Compound	Space group	System	Functional	Remark	Result
crystalline silicon (Fd-3m) with 2.3×10²⁰ cm⁻³ of antimony impurities occupying 0.463% of the lattice sites	-	periodic dopants in charge state q = 0, undoped lattice parameters from r2SCAN, w/o SOC	r2SCAN	the same calculation in HSE06 missed its lab check	calculated energy gap change due to doping, between the band edges of host character -0.010 eV
Ir(CH2CCH2)(CO)3* → Ir(CO)3* + CH2CCH2* over the Si-terminated (011) facet of IrSi (b < a < c)	-	-	harmonic transition-state theory on r²SCAN+rVV10//rev-vdW-DF2	the same calculation in rev-vdW-DF2 missed its lab check on barriers	base-10 logarithm of the forward reaction rate constant in s⁻¹ at 200 °C 5.6; base-10 logarithm of the forward reaction rate constant in s⁻¹ at 300 °C 7.0; base-10 logarithm of the forward reaction rate constant in s⁻¹ at 400 °C 7.9; log10 of the backward rate constant in site⁻¹ s⁻¹ at 300 °C and unit coverages 4.0
Lu-doped anatase TiO2 with 2 Lu substituting for Ti and 1 oxygen vacancy per 16 formula units	-	lowest-energy configuration found, zero stress, space group P1	HSE06 on r²SCAN+rVV10 geometries	not checked against measurements; 4f levels left out	calculated band gap 3.81 eV
AlN (wurtzite), Sc content 25% of cation sites	-	(0001) film, +3% biaxial strain, one Al36Sc12N48 SQS, single-domain	PBEsol	not checked against measurements	e33 3.52 C m⁻²; e31 -0.70 C m⁻²; e15 -0.10 C m⁻²; substrate-clamped piezoelectric coefficient (e31,f) -3.74 C m⁻²
single Y adatom on a free-standing pristine InSe monolayer	-	-	RPBE on r²SCAN+rVV10 geometries	not checked against measurements; a lower state that displaces an atom of the sheet isn't counted	penetration barrier through the sheet from the most stable site 2.60 eV
amorphous In-Ga-Zn oxide (In:Ga:Zn = 2:1:2)	-	Ga atom (with a share of the trapped electrons; neighbours O at 1.86, 1.91 and 1.91 Å; nearest metal Ga at 2.57 Å; 1.65 Å from the defect) at an O vacancy (charge 0; the missing O was bonded to 2 Ga and 1 Zn; nearest metals Ga at 1.4 Å, Ga at 1.7 Å, Zn at 2.0 Å, Zn at 3.0 Å and In at 3.2 Å)	LAK on r²SCAN geometries	such values missed their lab check; a learned potential made the glass	C_Q (e²qQ/h) of ⁷¹Ga 14.0 MHz; quadrupole asymmetry parameter η 0.71
InGaZnO4 in the amorphous phase	-	Zn atom (with a share of the trapped electrons; neighbours O at 1.96, 2.01 and 2.12 Å; nearest metal Ga at 2.35 Å; 2.63 Å from the defect) at interstitial H (charge -1; as a hydroxyl; nearest metals Zn at 2.3 Å, Zn at 2.5 Å, Ga at 2.6 Å, Zn at 2.6 Å and Ga at 2.7 Å)	LAK on r²SCAN geometries	such values missed their lab check; a learned potential made the glass; metals trap two of the electrons, and in HSE06 such forms are almost never as stable as charge +1	⁶⁷Zn NMR quadrupolar coupling parameter C_Q -25.3 MHz; quadrupole asymmetry parameter η 0.75
wurtzite AlN	P63mc	Li on Al's site next to a vacancy of N, in its lowest form at each charge	DD-r²SCAN	not checked against measurements	algebraically smallest eigenvalue of Pij, the elastic dipole tensor, in the +1 charge state with EF at the valence-band edge (positive if the crystal expands) 8.5 eV; second-largest principal value of the elastic dipole tensor Pij at q = +1 with the Fermi level at the valence band edge (positive sign for expansion) 10.5 eV; P_max(q = +1, EF = E_VBM), largest eigenvalue of the elastic dipole tensor (positive = expansion) 13.4 eV